DFT results

scandium antimonide Sc2Sb (#139) | r2SCAN | wavelength of the dip in reflectivity 620 nm | reflectance at the dip 32 %
TlPaVO5 (C2/c) | r2SCAN | hole effective mass mh* at 12° from [100] 2.5 mₑ | hole effective mass mh* at 12° from the (001) normal 5.9 mₑ | effective hole mass parallel to b 6.0 mₑ
thallium ruthenium chloride TlRuCl6 (#15) | r2SCAN+rVV10 | absolute local spin moment on Ru including SOC 1.58 μ_B
LiNiPaS3 (P21/m) | r2SCAN | magnitude of the Ni quadrupole coupling constant 13.1 MHz | highest-frequency Ni NQR line 6.77 MHz
calcium lanthanum platinum germanide CaLa2Pt4Ge3 (#115) | r2SCAN | magnitude of the La quadrupole coupling constant 34.7 MHz | highest-frequency La NQR line 7.13 MHz
alpha-eucryptite (LiAlSiO4) (R3) | r2SCAN | conduction-band effective mass 0.51 mₑ
K3PmSm2O6 (C2/m) | r2SCAN | atomic volume 17 Å³ per atom
barium lead zirconium oxide Ba4PbZr3O12 (#229) | r2SCAN | number of electrons in occupied 5p states per Ba atom 5.9 | occupied Ba 5p band center relative to the valence band maximum -10.64 eV | number of electrons in occupied 6s states per Pb atom 0.8 | occupied Pb 6s band center relative to the valence band maximum -6.97 eV | number of electrons in occupied 6p states per Pb atom 0.9 | occupied Pb 6p band center relative to the valence band maximum -3.52 eV
calcium palladium silicide CaPd2Si3 (#12) | r2SCAN | average atomic basin volume of calcium from Bader analysis 13.0 Å^3 | average atomic basin volume of palladium from Bader analysis 20.0 Å^3 | average atomic basin volume of silicon from Bader analysis 15.9 Å^3
Zr3O3N2 (#36) | r2SCAN | number of electrons in occupied 4d states per Zr atom 1.9 | occupied Zr 4d band center relative to the valence band maximum -3.30 eV | number of electrons in occupied 2p states per O atom 4.9 | occupied O 2p band center relative to the valence band maximum -3.74 eV | number of electrons in occupied 2p states per N atom 4.2 | occupied N 2p band center relative to the valence band maximum -1.40 eV
YCu2P2 (P-3m1) | r2SCAN | Y-4d N(EF) per eV per Y atom 0.31 | Cu-3d N(EF) per eV per Cu atom 0.32 | P-3p N(EF) per eV per P atom 0.60
indium titanium oxide In2TiO3 (#62) | r2SCAN+U | rigidity modulus 18.2 GPa | elastic modulus (E) 46.6 GPa | Poisson ratio 0.28 | ρ_calc 5.04 g/cm³ | bulk modulus B 34.0 GPa | AU 0.14
SnSeS (#31) | r2SCAN+rVV10 | electron effective mass me* along the a direction 0.24 mₑ | effective mass of electrons along the crystallographic c axis 0.48 mₑ | effective electron mass in the b direction 0.49 mₑ
LaSc2ZrO (P4/mmm) | r2SCAN | imaginary part of the interband dielectric function at 0.5 eV 86 | imaginary part of the interband dielectric function at 0.75 eV 46 | imaginary part of the interband dielectric function at 1 eV 35 | imaginary part of the interband dielectric function at 1.25 eV 27 | imaginary part of the interband dielectric function at 1.5 eV 22 | imaginary part of the interband dielectric function at 2 eV 19
magnesium mercury cadmium sulfide Mg2HgCdS4 (#121) | r2SCAN | calculated minimum direct band gap with spin-orbit coupling 2.02 eV
Nb3Mo3SnSi (R3) | r2SCAN | ρ × λ (worst axis) 22.7 ×10⁻¹⁶ Ω m²